When substitutional Gd on the Al site (GdAl) in rhombohedral lanthanum aluminate (R-3c) (chemical potentials referenced to the elemental phases) is calculated with rev-vdW-DF2 with HSE06 band edges (remark: not converged with the cell's size; the guest's 4f shell is frozen; not checked against measurements), the formation energy for EF in the middle of the band gap is 3.05 eV and the energetically most favorable charge state, Fermi level halfway between VBM and CBM is 0.00 e.